DFT results

crystal & space group & case & theory & result \\
\hline
Ca2PbBr6 & C2/m & +1.2% biaxial strain in the (001) plane & r²SCAN+D3(BJ) & strain energy per atom 0.883 meV per atom; ⟨σ_∥⟩ (tension positive) 0.347 GPa \\
CaTi2O4-type magnesium aluminum oxide & - & +1% uniaxial strain along [001] & rigid-ion Morse (force field) & strain energy per atom 0.788 meV per atom; uniaxial tensile stress (negative in compression) 2.959 GPa \\